- zinc monoxide (ZnO), Cu_Zn-Sn_Zn pair, charge +2, spin 1/2, about C1 symmetry, nucleus: Zn with 4 O at 1.93 to 2.06 Å, 3.32 Å from the atom with the most spin: PBEsol on HSE06 geometries (remark: the isotropic part lacks core polarization) a_iso(⁶⁷Zn) -4.01 MHz, ⁶⁷Zn anisotropic hyperfine constant b (A∥ = a + 2b) 0.68 MHz